| formula | space group | functional | result |
|---|---|---|---|
| Pd<sub>5</sub>ZnSb | P4/mmm | DFT-r2SCAN | ⟨q<sub>Bader</sub>⟩(Pd) -0.24 e; ⟨q<sub>Bader</sub>⟩(Zn) 0.57 e; ⟨q<sub>Bader</sub>⟩(Sb) 0.65 e |
| YZrSbO6 | P-31c | DFT-r2SCAN | V<sub>zz</sub> at the Y nucleus 0.30 ×10²¹ V/m²; asymmetry parameter of the electric field gradient at Y 0.00; V<sub>zz</sub> at the Zr nucleus 8.08 ×10²¹ V/m²; asymmetry parameter of the electric field gradient at Zr 0.00; absolute value of the nuclear quadrupole coupling constant of zirconium 34.4 MHz; highest pure quadrupole resonance frequency of zirconium 10.3 MHz |
| HfCrSi | Pnma | r²SCAN + SOC | magnetic anisotropy constant K 0.16 MJ/m³; anisotropy energy E<sub>ani</sub> 0.048 meV per magnetic atom |
| CaNi<sub>4</sub>Sn<sub>12</sub> | Im-3 | DFT-r2SCAN | interband ε<sub>2</sub> at 3 eV 15; interband ε<sub>2</sub> at 5 eV 5.0 |